{"compound": "Sr2Cr3As2O2", "space_group": "I-4m2", "system": "-1% biaxial strain in the (001) plane", "method": "PBEsol", "remark": "without LO-TO splitting", "ω_max(Γ) [cm⁻¹]": 537}